HSE06 predicts that CsAl3Se8O21 (space group P-62c) has a computed electronic band gap of 5.04 eV.
r2SCAN+U+rVV10 predicts that K6Na2MnW6O24·12H2O (space group R-3m) has an E_f of -1.71 eV/atom.